Calculated properties

Cu2ZnGa (space group Pnma)
functional: r2SCAN meta-GGA
magnetic moment: 0.0 Bohr magnetons per atom

Ga8AuCu (space group Cmmm, #65)
functional: r2SCAN meta-GGA
ΔEf: 0.0 eV per atom

HfTe4 (space group P4/nmm, #129)
functional: r2SCAN meta-GGA
planar-surface αs: 43 %
plasmonic quality factor −ε1/ε2 at 633 nm: 0.00
spectral reflectance at 633 nm: 50 %
daylight transmittance at a film thickness of 10 nm: 30 %

CsBS2 (space group I4/mcm, #140)
functional: r²SCAN+rVV10
remark: without LO-TO splitting
maximum zone-center phonon frequency (no LO-TO splitting): 1329 cm-1

GaNb2TaB4 (space group P-6m2, #187)
functional: r2SCAN meta-GGA
ΔEf: -0.7 eV per atom

Rh4La3Ge16 (space group I4/mmm, #139)
functional: r2SCAN meta-GGA
atomic volume: 20 Å^3/atom

wolframite TaInO4 (space group P2/c, #13)
functional: r2SCAN meta-GGA
isotropic average of the lattice thermal conductivity tensor at 300 K without isotopic disorder (phonon Boltzmann equation, r2SCAN meta-GGA): 12.75 W/m-K
four-phonon (4ph) share of scattering among the phonons responsible for heat transport at 300 K from the Peierls–Boltzmann equation in r2SCAN: 4 %

ScZn2NaO4 (space group R3m, #160)
functional: HSE06 hybrid DFT
ΔEf: -2.2 eV per atom

In2PO2N (space group Cmc21)
functional: r²SCAN with independent particles and HSE06's gap, where absorption reaches 1 per μm
remark: 0.46 eV above the gap
optical absorption edge taken at α = 1 μm⁻¹: 1.71 eV

LaKSiSe4 (space group P21, #4)
functional: r²SCAN+rVV10
hole effective mass in the heaviest direction: 24.24 m₀
energy separation between the highest and second-highest valence bands at the VBM k-point: 0.35 eV
smallest splitting between the lowest and next conduction bands near the conduction band minimum: 0.30 eV
closest approach in energy of the top valence band to the next lower band around the VBM: 0.15 eV

cubic Rb2GeF6
functional: r²SCAN, of the electrons alone, at long wavelengths
refractive index: 1.400
birefringence magnitude: 0.000
experimental value: Rb2GeF6 (phase not stated): refractive index = 1.3961 (at 589 nm, middle principal value)

Ru2YbAs2 (space group I4/mmm, #139)
functional: r2SCAN meta-GGA
ΔEf: -0.8 eV per atom